crystal & space group & case & theory & remark & result \\
\hline
CdPbF6 & R-3 & - & r2SCAN & doubtful: two programs disagree under PBEsol & formation energy -2.25 eV/atom \\
Cd5STeSe3 & P1 & - & BEEF-vdW & - & formation energy -0.59 eV/atom \\
Zn5S2Se2Te & R3m & - & HSE06 & - & me* 0.16 m0 \\
HfZrGe2O8 & I-4m2 & (100)-plane biaxial strain: +3% & r2SCAN & without LO-TO splitting & highest-frequency Γ mode without LO–TO splitting 875 1/cm \\
ZrGeO4 & I4_1/a & (001)-plane biaxial strain: -0.75% & HSE06 & - & computed Eg 5.90 eV \\
LiZrSe2 & P-3m1 & +0.75% uniaxial strain along [0001] & MACE-MPA-0 (machine-learned potential) & - & strain energy 0.331 meV/atom; σ_uniaxial (tensile > 0) 0.702 GPa \\
FePdCu2 & P4mm & +2% uniaxial strain along [100], other dimensions held & WC & - & net magnetization 0.78 μB/atom \\
Cu2TiSe3 & C2/m & - & HISS+SOC & - & computed Eg 1.09 eV \\